[BEEF-vdW] Ba4SbS2 in P21/m: average DOS within approximately ±0.4 eV of the Fermi level = 0.565 states/eV per atom
[r²SCAN] monoclinic Au5Ag2Cu in #12, neutral gold vacancy (V_Au) (next to 8 Au and 4 Cu), 32-atom cell: average DOS within approximately ±0.4 eV of the Fermi level = 0.268 states/eV per atom